| Crystal | Symmetry | Case | Method | Largest spin moment on one atom [μB] |
|---|---|---|---|---|
| Na2AcBiSe4 | P2/m | neutral Na-on-Bi antisite, 32-atom cell | DFT (r2SCAN) | 0.000 |